Calculated properties

When a surface Ge atom (bonded to 3 Ge, and to C of the adsorbate; level with the adsorbate-free surface's top heavy atom) beside the adsorbed product of the step Ge-H* + ZnEt2 → Ge-Et* + ZnHEt on Ge(100)-(2×1) with the dangling bond of every dimer atom saturated by one H (coverage 0.78 per nm²) is calculated with r²SCAN ΔSCF on r²SCAN+rVV10 geometries (remark: a 3p hole stands in for the 3d one; the product may have lower forms), the core-level Ge 3d5/2 binding energy (from the vacuum level of the adsorbate-free surface, calibrated to one measured line) is 33.73 eV, the core-level Ge 3d5/2 binding-energy shift (relative to the substrate's own line) is 0.07 eV, the initial-state part of the Ge 3d5/2 shift (relative to the substrate's own line) is -0.11 eV and the final-state (screening) part of the Ge 3d5/2 shift (relative to the substrate's own line) is 0.18 eV.